crystal, symmetry, case, functional, remark, result
MnFeNiPt5, Immm, -, GGA-PBEsol, -, average nearest-neighbor distance around Pt (CN = 12) 2.701 Å
ordered InSe0.5S0.5, #8, -, PBE+D3, -, calculated largest energy gap near the Fermi level 0.557 eV; calculated gap between the highest occupied and lowest unoccupied levels 0.557 eV
Rb2CaSnCl5Br, #38, -, PET-OMat-S (machine-learned potential), doubtful: the cell and its end members may not have kept one structure, formation energy referenced to the Cmmm phases of Rb2Ca2Cl5Br and Rb2Sn2Cl5Br 9.843 meV per atom
PtSeTe, P3m1, "As substituting for Se, 1 in 9", GGA-PBE, -, energy of substitution 0.19 eV
C15 HfNi2, Fd-3m, "Au substituting for Ni, 1 in 16", r²SCAN, doubtful: it includes the strain energy of another functional's geometry, energy of substitution 0.49 eV
Janus SnSSe, P3m1, "sheet, 4 layers", LDA, doubtful, ionization potential 5.79 eV
zinc-blende SiGe, F-43m, "(110) surface, 5.9 Å film, hydrogen-capped", r²SCAN, -, electron affinity (EA) 3.07 eV
VSiC2, #160, -, GGA-PBEsol, -, volume 10.8 Å³/atom
ordered LiTa0.5Nb0.5O3, #146, "Sn substituting for Ta (Sn_Ta), on 1 of 4 sublattice sites", r²SCAN, -, total magnetization of the cell 1 μB; maximum spin magnetic moment on a single atom 0.199 μB
TiTaSiGe, #25, -, GGA-PBE, -, cell parameter a 2.970 Å; b 4.204 Å; c-axis length 5.156 Å
ordered PbSnSe1.5S0.5, #139, -, PET-OMAD-S (machine-learned potential), doubtful: the cell and its end members may not have kept one structure, formation energy referenced to the Pmm2 phases of PbSnS2 and PbSnSe2 3.700 meV per atom
Ta2TiVSi8, #8, -, PET-MAD-S 1.6 (machine-learned potential), -, incompressibility 149 GPa